Within LAK ΔSCF on r2SCAN geometries, a Hf atom (bonded to 5 O at 2.09 to 2.21 Å and 1 Ru at 2.69 Å; 2.5 Å into the amorphous HfO2 from the electrode's outer plane) in a stack of metal-insulator-metal structure with Ru(0001) electrodes and an amorphous HfO2 dielectric (remark: atoms' shifts narrowly missed their lab check; one small model of the interface; the stack has a lower, rebuilt form; the oxide's binding energies are probably too high) is found to have a ΔEB(Hf 4f) relative to HfF4 vapor (solid referred to the Fermi level, vapor to the vacuum level) of -9.12 eV.
Within PBEsol ΔSCF on r2SCAN geometries, a Hf atom (bonded to 7 O at 2.04 to 2.25 Å; 3.4 Å into the amorphous HfO2 from the electrode's outer plane) in a stack of amorphous HfO2 between TiN(001) electrodes with 5.2 more O per nm² (remark: atoms' shifts narrowly missed their lab check; one small model of the interface; the stack has a lower, rebuilt form; the oxide's binding energies are probably too high) is found to have a ΔEB(Hf 4f) relative to HfF4 vapor (solid referred to the Fermi level, vapor to the vacuum level) of -8.87 eV.
Within r2SCAN ΔSCF, the mean line of the regular Hf atoms 3 to 5.5 Å from the metal in the amorphous HfO2 in a stack of metal-insulator-metal structure with Pt(111) electrodes and an amorphous HfO2 dielectric (remark: one small model of the interface; the stack has a lower, rebuilt form; the oxide's binding energies are probably too high) is found to have a ΔEB(Hf 4f) relative to HfF4 vapor (solid referred to the Fermi level, vapor to the vacuum level) of -9.29 eV.
A Hf atom (bonded to 6 O at 2.01 to 2.16 Å; 3.4 Å into the amorphous HfO2 from the electrode's outer plane) in a stack of amorphous HfO2 film with W(110) top and bottom electrodes and 6.2 × 10¹⁴ cm⁻² of extra oxygen was studied in r2SCAN ΔSCF (remark: atoms' shifts narrowly missed their lab check; one small model of the interface; the stack has a lower, rebuilt form; a final state screened by an electron from the metal, up to 1 eV under the poorly screened one; the oxide's binding energies are probably too high), where its ΔEB(Hf 4f) relative to HfF4 vapor (solid referred to the Fermi level, vapor to the vacuum level) equals -8.32 eV.